Computed values

one Se atom on free-standing monolayer 1H-WSe2 with two Se vacancies, one in each face and as close as they can be by RPBE-D3(0) on r2SCAN+rVV10 geometries (remark: r2SCAN+rVV10 missed the one such barrier measured; bonds of the sheet break open; only between two bound sites, not for getting free; assumes that the spin changes freely; leaving the opening costs more; changing places with one of the sheet's atoms may be far easier; partly strain, at r2SCAN+rVV10's lattice constant) → barrier to pass through the sheet from where it lands 2.84 eV